Task: estimate the HISS result for the complex formed by a N monovacancy and B on the Si site in β-Si3N4 (on the N site with 3 Si neighbours at a mean 1.73 Å, net spin 1 μB at charge +1 and 0 μB at charge 0) (remark: one charge is never the lowest (negative U); such values missed their lab check).
Answer: relaxation energy (charge +1, from the geometry of charge 0) 1.58 eV, Huang Rhys factor (charge +1, from the geometry of charge 0) 40, effective phonon energy (charge +1, along the +1/0 configuration coordinate) 36 meV, relaxation energy (charge 0, from the geometry of charge +1) 1.85 eV, Huang Rhys factor (charge 0, from the geometry of charge +1) 36 and effective phonon energy (charge 0, along the +1/0 configuration coordinate) 47 meV

Q: What does PBEsol ΔSCF on HSE06 geometries give for an O atom (bonded to 3 Si at 1.72 to 1.83 Å; 4.4 Å from the defect's centre; 3.5 Å into the amorphous SiO2 from the interface at the C face (000-1) of 4H-SiC) at an O vacancy (charge +2; 4.3 Å into the amorphous SiO2 from the interface at the C face (000-1) of 4H-SiC) in a stack of nitrided SiO2 on the (0001) and (000-1) faces of 4H-SiC (remark: atoms' shifts narrowly missed their lab check; one small model of the interface; atoms move off their sites)?
A: The core-level O 1s binding-energy shift (relative to the mean line inside the amorphous SiO2 without the defect) is 3.09 eV, the initial-state part of the O 1s shift (relative to the mean line inside the amorphous SiO2 without the defect) is 3.38 eV and the final-state (screening) part of the O 1s shift (relative to the mean line inside the amorphous SiO2 without the defect) is -0.29 eV.